Computed values

amorphous Ga-Zn-O with Ga:Zn = 1:1, H atom (neighbours Zn at 1.62 Å (which has 3 O), Zn at 1.70 Å (3 O); nearest O at 2.59 and 2.84 Å) at an O vacancy holding one H (charge 0; as H on metal; the missing O was bonded to 1 Ga and 2 Zn; nearest metals Zn at 1.6 Å, Ga at 1.9 Å, Zn at 1.9 Å, Ga at 3.3 Å and Ga at 3.4 Å); LAK on r2SCAN geometries (remark: not checked against measurements; a learned potential made the glass; this form is never the stable one in HSE06); ¹H isotropic hyperfine parameter a 163 MHz; principal value of A(¹H) with the smallest magnitude 160 MHz; intermediate-magnitude principal value of the ¹H hyperfine tensor 161 MHz; ¹H hyperfine interaction along the principal axis of strongest coupling 170 MHz
amorphous In-Zn oxide (In:Zn = 2:1), H atom (neighbours In at 1.91 Å (which has 3 O), Zn at 1.99 Å (4 O), Zn at 2.07 Å (4 O); nearest O at 2.47 and 2.48 Å) at an O vacancy with one H 3.6 Å away (charge 0; as H on metal; the missing O was bonded to 3 In; the metals nearest to the vacant site are In at 2.0 Å, In at 2.0 Å, In at 2.7 Å, In at 3.4 Å and In at 3.5 Å); LAK on r2SCAN geometries (remark: not checked against measurements; a learned potential made the glass; it may ionize in a larger cell; this form is never the stable one in HSE06); ¹H isotropic hyperfine parameter a 40.3 MHz; principal value of A(¹H) with the smallest magnitude 39.0 MHz; intermediate-magnitude principal value of the ¹H hyperfine tensor 39.4 MHz; ¹H hyperfine interaction along the principal axis of strongest coupling 42.5 MHz
amorphous In-Ga-Zn-O (In:Ga:Zn = 2:1:1), H atom (neighbours In at 2.02 Å (which has 5 O), Zn at 2.02 Å (3 O), In at 2.09 Å (4 O); nearest O at 2.43 and 2.54 Å) at an O vacancy with one H 2.0 Å away (charge 0; as H on metal; the missing O was bonded to 2 In and 2 Zn; the metals nearest to the vacant site are In at 2.1 Å, In at 2.2 Å, Zn at 2.2 Å, Zn at 2.4 Å and Zn at 3.4 Å); HSE06 on r2SCAN geometries (remark: not checked against measurements; a learned potential made the glass; it may ionize in a larger cell; this form is never the stable one in HSE06); ¹H isotropic hyperfine parameter a 52.8 MHz; principal value of A(¹H) with the smallest magnitude 49.3 MHz; intermediate-magnitude principal value of the ¹H hyperfine tensor 50.0 MHz; ¹H hyperfine interaction along the principal axis of strongest coupling 59.1 MHz
amorphous In-Ga-Zn oxide (In:Ga:Zn = 1:4:1), H atom (neighbours Ga at 1.60 Å (which has 3 O), Ga at 2.07 Å (3 O); nearest O at 2.62 and 2.81 Å) at an O vacancy holding one H (charge 0; as H on metal; the missing O was bonded to 2 Ga and 1 Zn; nearest metals Ga at 1.8 Å, Ga at 1.9 Å, Zn at 2.1 Å, Zn at 3.5 Å and In at 3.7 Å); HSE06 on r2SCAN geometries (remark: not checked against measurements; a learned potential made the glass; it may ionize in a larger cell; this form is never the stable one in HSE06); ¹H isotropic hyperfine parameter a -22.8 MHz; principal value of A(¹H) with the smallest magnitude 8.2 MHz; intermediate-magnitude principal value of the ¹H hyperfine tensor -38.3 MHz; ¹H hyperfine interaction along the principal axis of strongest coupling -38.5 MHz
underdense amorphous InGaZnO₄ of density 5.24 g/cm³, H atom (neighbours Zn at 1.72 Å (which has 3 O), In at 1.91 Å (3 O); nearest O at 2.70 and 2.79 Å) at an O vacancy holding one H (charge 0; as H on metal; the missing O was bonded to 1 In, 1 Ga and 1 Zn; nearest metals In at 1.5 Å, Ga at 1.8 Å, Zn at 2.2 Å, Zn at 3.4 Å and Zn at 3.5 Å); HSE06 on r2SCAN geometries (remark: not checked against measurements; a learned potential made the glass; this form is never the stable one in HSE06); ¹H isotropic hyperfine parameter a 335 MHz; principal value of A(¹H) with the smallest magnitude 332 MHz; intermediate-magnitude principal value of the ¹H hyperfine tensor 334 MHz; ¹H hyperfine interaction along the principal axis of strongest coupling 338 MHz
amorphous In-Ga-O with In:Ga = 1:5, H atom (neighbours Ga at 1.61 Å (which has 3 O), In at 2.33 Å (4 O); nearest O at 2.37 and 2.56 Å) at an O vacancy with one H 2.8 Å away (charge 0; as H on metal; the missing O was bonded to 1 In and 2 Ga; the metals nearest to the vacant site are Ga at 2.1 Å, In at 2.2 Å, Ga at 2.6 Å, In at 2.8 Å and Ga at 3.2 Å); LAK on r2SCAN geometries (remark: not checked against measurements; a learned potential made the glass; this form is never the stable one in HSE06); ¹H isotropic hyperfine parameter a 26 MHz; principal value of A(¹H) with the smallest magnitude 23.2 MHz; intermediate-magnitude principal value of the ¹H hyperfine tensor 24.6 MHz; ¹H hyperfine interaction along the principal axis of strongest coupling 30.2 MHz
amorphous In-Ga-O with In:Ga = 1:1, H atom (neighbours Ga at 1.61 Å (which has 3 O), In at 2.07 Å (5 O); nearest O at 2.57 and 2.65 Å) at an O vacancy holding one H (charge 0; as H on metal; the missing O was bonded to 1 In and 2 Ga; nearest metals Ga at 1.8 Å, In at 2.1 Å, Ga at 2.8 Å, In at 3.5 Å and Ga at 3.7 Å); r²SCAN (remark: not checked against measurements; a learned potential made the glass; it may ionize in a larger cell; this form is never the stable one in HSE06); ¹H isotropic hyperfine parameter a 22.8 MHz; principal value of A(¹H) with the smallest magnitude 19.2 MHz; intermediate-magnitude principal value of the ¹H hyperfine tensor 20.5 MHz; ¹H hyperfine interaction along the principal axis of strongest coupling 28.6 MHz
amorphous In-Ga-Zn-O (In:Ga:Zn = 2:1:2), H atom (neighbours In at 1.79 Å (which has 5 O), In at 1.98 Å (5 O); nearest O at 2.47 and 2.52 Å) at an O vacancy with one H 3.8 Å away (charge 0; as H on metal; the missing O was bonded to 2 In and 1 Zn; the metals nearest to the vacant site are Zn at 1.6 Å, Ga at 1.8 Å, Zn at 2.2 Å, Zn at 3.1 Å and In at 3.1 Å); LAK on r2SCAN geometries (remark: not checked against measurements; a learned potential made the glass; this form is never the stable one in HSE06); ¹H isotropic hyperfine parameter a 8.7 MHz; principal value of A(¹H) with the smallest magnitude 7.7 MHz; intermediate-magnitude principal value of the ¹H hyperfine tensor 8.1 MHz; ¹H hyperfine interaction along the principal axis of strongest coupling 10.3 MHz
amorphous In-Zn-O with In:Zn = 1:2, H atom (neighbours Zn at 1.63 Å (which has 3 O), Zn at 1.75 Å (3 O); nearest O at 2.62 and 2.75 Å) at an O vacancy holding one H (charge 0; as H on metal; the missing O was bonded to 1 In and 3 Zn; nearest metals Zn at 2.0 Å, Zn at 2.3 Å, Zn at 2.3 Å, In at 2.4 Å and Zn at 2.7 Å); r²SCAN (remark: not checked against measurements; a learned potential made the glass; it may ionize in a larger cell; this form is never the stable one in HSE06); ¹H isotropic hyperfine parameter a 31.2 MHz; principal value of A(¹H) with the smallest magnitude 27.9 MHz; intermediate-magnitude principal value of the ¹H hyperfine tensor 28.3 MHz; ¹H hyperfine interaction along the principal axis of strongest coupling 37.5 MHz
amorphous In-Ga-Zn oxide (In:Ga:Zn = 1:1:4), H atom (neighbours Zn at 1.64 Å (which has 3 O), Zn at 1.73 Å (4 O); nearest O at 2.68 and 2.73 Å) at an O vacancy with one H 2.2 Å away (charge 0; as H on metal; the missing O was bonded to 4 Zn; the metals nearest to the vacant site are Zn at 1.5 Å, Zn at 2.3 Å, Zn at 2.9 Å, Zn at 3.1 Å and Zn at 3.2 Å); HSE06 on r2SCAN geometries (remark: not checked against measurements; a learned potential made the glass; it may ionize in a larger cell; this form is never the stable one in HSE06); ¹H isotropic hyperfine parameter a 16.9 MHz; principal value of A(¹H) with the smallest magnitude 15.1 MHz; intermediate-magnitude principal value of the ¹H hyperfine tensor 15.4 MHz; ¹H hyperfine interaction along the principal axis of strongest coupling 20.1 MHz
amorphous In-Ga-Zn-O (In:Ga:Zn = 3:1:1), H atom (neighbours Zn at 1.75 Å (which has 3 O), In at 1.85 Å (3 O); nearest O at 2.27 and 2.63 Å) at an O vacancy with one H 2.2 Å away (charge 0; as H on metal; the missing O was bonded to 2 In and 1 Ga; the metals nearest to the vacant site are In at 1.7 Å, Ga at 1.9 Å, In at 2.9 Å, Zn at 3.2 Å and In at 3.4 Å); LAK on r2SCAN geometries (remark: not checked against measurements; a learned potential made the glass; it may ionize in a larger cell; this form is never the stable one in HSE06); ¹H isotropic hyperfine parameter a 236 MHz; principal value of A(¹H) with the smallest magnitude 232 MHz; intermediate-magnitude principal value of the ¹H hyperfine tensor 234 MHz; ¹H hyperfine interaction along the principal axis of strongest coupling 241 MHz